First-principles data

PBEsol ΔSCF on r2SCAN+rVV10 geometries gives a B atom (in BH2; bonded to 2 H, and to O of the surface) of reacted B2H6 (split into BH2 (on Hf and O) and BH4 (on Hf)) on pristine monoclinic HfO₂(001) (adsorption density 0.95 nm⁻²) (remark: its lab check passed, but had no case like this; the surface is metastable, as it has a lower form; other products may be lower) a B 1s BE (vs. E_vac of the adsorbate-free surface, one-point calibration to experiment) of 196.82 eV.